DFT results

compound  symmetry  system  theory  remark  result
GeSi<sub>5</sub>N<sub>8</sub>  Pm, monoclinic  neutral silicon vacancy (VSi) (site 2 of 5), 28-atom cell  DFT-PBE  -  net spin moment of the cell 3.999 μB; largest spin moment on one atom 0.642 μB
zinc-blende boron phosphide  -  mercury at the boron position (HgB), 1 in 27  hybrid DFT (HSE06)  doubtful  net spin moment of the cell 0.250 μB; largest spin moment on one atom 0.034 μB
rhombohedral BaTiO3  R3m  Fe substituting for Ti, 1 in 7  AM05  -  net spin moment of the cell 4 μB; largest spin moment on one atom 3.118 μB
boron nitride  F-43m, cubic  silicon at the nitrogen position (SiN), 1 in 27  DFT-PBE  doubtful: the moment doesn't fit the electron count, so bands are partly filled on this k-mesh  net spin moment of the cell 0.778 μB; largest spin moment on one atom 0.237 μB
ZnCdSSe  Pmm2, orthorhombic  manganese at the zinc position (MnZn), under +0.75% of biaxial strain in the (100) plane ({100} on the underlying tetragonal axes), 1 in 8  DFT (r2SCAN)  -  net spin moment of the cell 5 μB; largest spin moment on one atom 4.162 μB
In2GaAlO6  R3, #146  substitutional Cd on the In site (Cd_In) (site 2 of 2), 1 in 8  PBE+D3  doubtful  net spin moment of the cell 1 μB
Hg<sub>2</sub>GeO<sub>4</sub>  Fddd, orthorhombic  neutral mercury antisite on the germanium site (HgGe), 28-atom cell  DFT (LDA)  -  net spin moment of the cell 1.973 μB; largest spin moment on one atom 0.194 μB
Na<sub>3</sub>BN<sub>2</sub>  P2<sub>1</sub>/c, monoclinic  neutral interstitial nitrogen (N<sub>i</sub>), 24-atom cell  WC  -  net spin moment of the cell 1 μB; largest spin moment on one atom 0.429 μB
cubic scandium fluoride  -  neutral hydrogen at an interstitial site (H<sub>i</sub>), 32-atom cell  DFT-PBEsol  -  net spin moment of the cell 1 μB; largest spin moment on one atom 0.371 μB
Zn<sub>2</sub>Mg<sub>2</sub>S<sub>3</sub>Se  P3m1, trigonal  arsenic at the selenium position (AsSe), 1 in 4  DFT-PBEsol  doubtful: the moment doesn't fit the electron count, so bands are partly filled on this k-mesh  net spin moment of the cell 0.556 μB; largest spin moment on one atom 0.119 μB
MoWS<sub>4</sub>  P-6m2, hexagonal  antimony at the molybdenum position (SbMo), under +2.25% of biaxial strain in the (0001) plane, 25% Sb  DFT (r2SCAN)  doubtful  net spin moment of the cell 0.917 μB
TiVO3  R-3  neutral V vacancy, 40-atom cell  DFT-PBE  not the ground state; doubtful: the moment doesn't fit the electron count, so bands are partly filled on this k-mesh  net spin moment of the cell 18.69 μB; largest spin moment on one atom 2.068 μB